| Compound | Space group | Case | Method | Remark | Marcus capture barrier (electron capture at charge 0) [eV] |
|---|---|---|---|---|---|
| carbon | Fd-3m | defect pair of a substitutional silicon impurity and the hydrogen interstitial, M_tot = 1 μ_B at q = 0, M_tot = 0 μ_B at q = -1, metastable state at q = 0 | DD-r2SCAN | the pair isn't bound at some charges; such barriers missed their lab check, and real ones can be far lower | 1.85 |